The reaction InI3* → In vacancy + InI3(g) at a top In atom (originally bonded to 3 O and 3 F) on In₂O₃(111) (bixbyite, Ia-3, fluorinated surface, 3.4 F/nm²) (1.78 nm^2 surface supercell) was studied in RPBE//r2SCAN+rVV10 (remark: not checked against measurements; a state may be metastable), where its etch product desorption energy equals 1.62 eV. Within r2SCAN+rVV10, the reaction Hf(py)2* + 4 F* → Hf vacancy + HfF4(py)2(g) (py = pyridine) at a top Hf atom (originally bonded to 6 F; already out on the surface, 6.3 Å from its lattice site) on fluorinated m-HfO₂(1̄11) with 18.3 F/nm² (after surface restructuring, in a cell of 1.31 nm²) (remark: not checked against measurements; crowded by its periodic images; the surface has many rebuilt forms, and lower ones may exist; the surface is metastable, as it has a lower form) is found to have an etch product desorption energy of 3.99 eV. Within r2SCAN+rVV10, the reaction Hf(NMe2)3* + F* → Hf vacancy + HfF(NMe2)3(g) at a top Hf atom (originally bonded to 6 F) on HfF4(-111) (1.78 nm² cell) (remark: not checked against measurements; a state may be metastable) is found to have an etch product desorption energy of 3.61 eV. Within r2SCAN+rVV10, the reaction Fe(en)* + 2 Cl* → Fe vacancy + FeCl2(en)(g) (en = ethylenediamine) at a top Fe atom (originally bonded to 5 Cl) on (101̄4) FeCl₂ (1.50 nm^2 surface supercell) (remark: not checked against measurements; includes a rearrangement of the surface; the vacancy's form may be peculiar to r2SCAN+rVV10) is found to have an etch product desorption energy of 2.12 eV. The reaction Al(THF)2* + 3 F* → Al vacancy + AlF3(THF)2(g) at a top Al atom (originally bonded to 6 F) on α-AlF₃(011̄2) at its sixfold-coordinated site (1.92 nm^2 surface supercell) was studied in rev-vdW-DF2//r2SCAN+rVV10 (remark: not checked against measurements; a state may be metastable), where its etch product desorption energy equals 4.39 eV. Within RPBE//r2SCAN+rVV10, the reaction La(NMe2)* + 2 Cl* → La vacancy + LaCl2(NMe2)(g) at a top La atom (originally bonded to 8 Cl) on (101̄0) LaCl₃ (1.96 nm^2 surface supercell) (remark: not checked against measurements) is found to have an etch product desorption energy of 1.69 eV. The reaction ZrH* + 3 F* → Zr vacancy + ZrHF3(g) at a top Zr atom (originally bonded to 6 F) on amorphous ZrF4 (1.39 nm² cell) was studied in HSE06-D3(BJ)//r2SCAN+rVV10 (remark: not checked against measurements; one site of one small amorphous model), where its etch product desorption energy equals 3.03 eV. The reaction In(CF3COO)* + 2 F* → In vacancy + InF2(CF3COO)(g) at a top In atom (originally bonded to 6 F) on InF3(01-12) (1.17 nm² cell) was studied in ωB97M-V//r2SCAN+rVV10 (remark: not checked against measurements), where its etch product desorption energy equals 5.06 eV. Within HSE06-D3(BJ)//r2SCAN+rVV10, the reaction GaCl3(THF)* + 3 H* (on O) → Ga vacancy holding 3 H + GaCl3(THF)(g) at a top Ga atom (originally bonded to 3 O) on bare β-Ga2O3(010) (1.37 nm² cell) (remark: not checked against measurements; a state may be metastable; the surface is metastable, as it has a lower form) is found to have an etch product desorption energy of 3.09 eV. The reaction NiH* + Cl* → NiHCl(g) at the added Ni atom (originally bonded to 4 Cl) on NiCl₂(101̄4) + 1 NiCl₂ unit (1.44 nm^2 surface supercell) was studied in rev-vdW-DF2//r2SCAN+rVV10 (remark: not checked against measurements; another spin state is close in energy), where its etch product desorption energy equals 2.33 eV. The reaction Ni(CH3COO)* → Ni(CH3COO)(g) at the added Ni atom (originally bonded to 3 Ni) on Ni(111) slab with an adatom (1.30 nm^2 surface supercell) was studied in RPBE//r2SCAN+rVV10 (remark: not checked against measurements), where its etch product desorption energy equals 2.47 eV. Within ωB97M-V//r2SCAN+rVV10, the reaction Sc(acnac)3* → Sc vacancy + Sc(acnac)3(g) (acnac = 4-iminopent-2-en-2-olate) at a top Sc atom (originally bonded to 5 F) on fivefold site of ScF₃(100) (1.62 nm^2 surface supercell) (remark: not checked against measurements; a state may be metastable; crowded by its periodic images; includes a rearrangement of the surface; the vacancy's form may be peculiar to r2SCAN+rVV10) is found to have an etch product desorption energy of 4.25 eV. The reaction Mn(SCH3)2* → Mn vacancy + Mn(SCH3)2(g) at a top Mn atom (originally bonded to 5 Cl) on MnCl2(10-14) (1.58 nm² cell) was studied in HSE06-D3(BJ)//r2SCAN+rVV10 (remark: not checked against measurements), where its etch product desorption energy equals 3.83 eV. The reaction Y(NMe2)* + 2 F* → Y vacancy + YF2(NMe2)(g) at a top Y atom (originally bonded to 3 O and 3 F) on fluorinated bixbyite Y2O3(111), with 3.1 F per nm² (1.94 nm² cell) was studied in r2SCAN+rVV10 (remark: not checked against measurements), where its etch product desorption energy equals 8.10 eV. Within HSE06-D3(BJ)//r2SCAN+rVV10, the reaction ZnI2* → Zn vacancy + ZnI2(g) at a top Zn atom (originally bonded to 4 Cl) on δ-phase ZnCl₂(100) (1.82 nm^2 surface supercell) (remark: not checked against measurements) is found to have an etch product desorption energy of 2.68 eV. Within HSE06-D3(BJ)//r2SCAN+rVV10, the reaction CaI* + F* → Ca vacancy + CaFI(g) at a top Ca atom (originally bonded to 7 F) on (111) CaF₂ (1.52 nm^2 surface supercell) (remark: not checked against measurements) is found to have an etch product desorption energy of 6.43 eV. The reaction CdI* + F* → Cd vacancy + CdFI(g) at a top Cd atom (originally bonded to 7 F) on CdF2(111) (1.50 nm² cell) was studied in r2SCAN+rVV10 (remark: not checked against measurements), where its etch product desorption energy equals 4.72 eV. Within r2SCAN+rVV10, the reaction Cu(PMe3)* + Br* → Cu vacancy + CuBr(PMe3)(g) at a top Cu atom (originally bonded to 3 Br) on (110) CuBr (1.78 nm^2 surface supercell) (remark: not checked against measurements; the whole slab distorted, so it may not be the real surface) is found to have an etch product desorption energy of 1.83 eV. The reaction Hf(tfac)4* → Hf vacancy + Hf(tfac)4(g) (tfac = trifluoroacetylacetonate) at a top Hf atom (originally bonded to 4 O and 3 Cl) on chlorine-terminated m-HfO₂(1̄11) with a Cl surface density of 9.2 nm⁻² (1.31 nm^2 surface supercell) was studied in ωB97M-V//r2SCAN+rVV10 (remark: not checked against measurements; crowded by its periodic images; includes the strain of a crowded layer; may include a rearrangement of the surface), where its etch product desorption energy equals 1.79 eV. Within ωB97M-V//r2SCAN+rVV10, the reaction Ga(N2H4)* + 3 F* → Ga vacancy + GaF3(N2H4)(g) at a top Ga atom (originally bonded to 5 F) on GaF3(01-12) at its fivefold site (2.01 nm² cell) (remark: not checked against measurements) is found to have an etch product desorption energy of 5.35 eV. The reaction Pd(NMe3)* + 2 Cl* → Pd vacancy + PdCl2(NMe3)(g) at a top Pd atom (originally bonded to 4 Cl) on α-PdCl₂, (110) surface (1.55 nm^2 surface supercell) was studied in rev-vdW-DF2//r2SCAN+rVV10 (remark: not checked against measurements; a state may be metastable), where its etch product desorption energy equals 3.37 eV. The reaction Ge(hfac)4* + 4 H* (on O) → Ge vacancy holding 4 H + Ge(hfac)4(g) at a top Ge atom (originally bonded to 5 O) on clean (110) facet of rutile-structured GeO₂ (1.43 nm^2 surface supercell) was studied in rev-vdW-DF2//r2SCAN+rVV10 (remark: not checked against measurements; a state may be metastable; crowded by its periodic images; sensitive to the slab's thickness), where its etch product desorption energy equals 1.72 eV. The reaction Sn(tfac)4* → Sn vacancy + Sn(tfac)4(g) (tfac = trifluoroacetylacetonate) at a top Sn atom (originally bonded to 5 O and 1 F) on fluorinated rutile SnO₂ (110) facet with 9.3 × 10¹⁴ F atoms/cm² (1.29 nm^2 surface supercell) was studied in rev-vdW-DF2//r2SCAN+rVV10 (remark: not checked against measurements; a state may be metastable; crowded by its periodic images; sensitive to the slab's thickness; the last uptake includes an O atom's return to its site), where its etch product desorption energy equals 1.92 eV. The reaction Hf(NMe2)3* + F* → Hf vacancy + HfF(NMe2)3(g) at a top Hf atom (originally bonded to 6 F) on amorphous-phase HfOF₂ (1.39 nm^2 surface supercell) was studied in rev-vdW-DF2//r2SCAN+rVV10 (remark: not checked against measurements; one site of one small amorphous model), where its etch product desorption energy equals 2.75 eV. The reaction Co(Me2amd)2* + 2 H* (on O) → Co vacancy holding 2 H + Co(Me2amd)2(g) (Me2amd = N,N'-dimethylacetamidinate) at a top Co atom (originally bonded to 5 O) on bare CoO(100) (1.42 nm² cell) was studied in rev-vdW-DF2//r2SCAN+rVV10 (remark: not checked against measurements; a structure isn't fully relaxed; another spin state is close in energy; crowded by its periodic images; includes a rearrangement of the surface; its electronic state is in doubt), where its etch product desorption energy equals 2.93 eV. Within RPBE//r2SCAN+rVV10, the reaction Mg(C2H5)2* → Mg vacancy + Mg(C2H5)2(g) at a top Mg atom (originally bonded to 5 F) on (110) MgF₂ (1.58 nm^2 surface supercell) (remark: not checked against measurements) is found to have an etch product desorption energy of 0.69 eV. Within HSE06-D3(BJ)//r2SCAN+rVV10, the reaction Cu(NMe2)* → Cu vacancy + Cu(NMe2)(g) at a top Cu atom (originally bonded to 3 Cl) on (110) CuCl (1.60 nm^2 surface supercell) (remark: not checked against measurements; the whole slab distorted, so it may not be the real surface) is found to have an etch product desorption energy of 3.41 eV. The reaction Co(DME)* + 2 Cl* → CoCl2(DME)(g) (DME = 1,2-dimethoxyethane) at the added Co atom (originally bonded to 4 Cl) on CoCl₂(101̄4) + 1 CoCl₂ unit (1.49 nm^2 surface supercell) was studied in HSE06-D3(BJ)//r2SCAN+rVV10 (remark: not checked against measurements), where its etch product desorption energy equals 1.72 eV. The reaction Al(NH2)* + 2 F* → Al vacancy + AlF2(NH2)(g) at a top Al atom (originally bonded to 3 F and 3 O) on fluorinated α-Al2O3(0001), with 10.2 F per nm² (in a rebuilt form of the surface, 1.37 nm² cell) was studied in RPBE//r2SCAN+rVV10 (remark: not checked against measurements; the surface has many rebuilt forms, and lower ones may exist), where its etch product desorption energy equals 3.52 eV.